formula  symmetry  system  method  result
Eu3SnZnTe5  R3m  at 1 GPa  DFT (PBEsol)  length of lattice vector a 4.363 Å; cell length c 54.18 Å; D_calc 7.127 g/cm^3; average nearest-neighbor distance ⟨dNN⟩ 3.073 Å; distance from europium to the closest atom in its first coordination shell 3.142 Å; maximum distance from Eu to its first-shell neighbors 3.181 Å
ThOF2  Pmmn  -  DFT (PBEsol)  volume 12.4 A^3/atom